Computed values

r2SCAN+rVV10 gives Y2CoC [Immm] a NN Co–C separation of 1.82 angstrom and a NN Y–C separation of 2.44 angstrom.

DFT (r2SCAN) gives Ba3V2O3S4 [P63] a NN V–O separation of 1.69 angstrom, a NN V–S separation of 2.21 angstrom and a NN Ba–O separation of 2.71 angstrom.

r2SCAN+rVV10 gives Ni2Te [P-3m1] a closest Ni–Ni contact distance of 2.40 angstrom and a NN Ni–Te separation of 2.48 angstrom.

DFT (r2SCAN) gives α-Cu2P2O7 [C2/c] a NN P–O separation of 1.50 angstrom and a NN Cu–O separation of 1.91 angstrom.

DFT (r2SCAN) predicts that ScC [Pnma] has a closest C–C contact distance of 1.57 angstrom and a NN Sc–C separation of 2.28 angstrom.

DFT (r2SCAN) predicts that Sc5HfN4 [C2/m] has a NN Sc–N separation of 2.19 angstrom and a NN Hf–N separation of 2.25 angstrom.

DFT (r2SCAN) gives kesterite Ag2ZnSiSe4 a NN Si–Se separation of 2.29 angstrom, a NN Zn–Se separation of 2.45 angstrom and a NN Ag–Se separation of 2.64 angstrom.

r2SCAN+rVV10 predicts that BaSbSe2F [P-1] has a NN Sb–Se separation of 2.51 angstrom and a NN Ba–F separation of 2.66 angstrom.

DFT (r2SCAN) gives Nb3AlC2 [P63/mmc] a NN Nb–C separation of 2.18 angstrom and a NN Nb–Al separation of 2.87 angstrom.

r2SCAN+rVV10 gives HfHSeI [R3m] a NN Hf–H separation of 2.12 angstrom, a NN Hf–Se separation of 2.69 angstrom and a NN H–I separation of 2.89 angstrom.

DFT (r2SCAN) predicts that NbPtBe [Pnma] has a NN Pt–Be separation of 2.31 angstrom and a NN Nb–Be separation of 2.61 angstrom.

r2SCAN+rVV10 predicts that HgAlCl4 [P-1] has a NN Al–Cl separation of 2.13 angstrom and a NN Hg–Cl separation of 2.54 angstrom.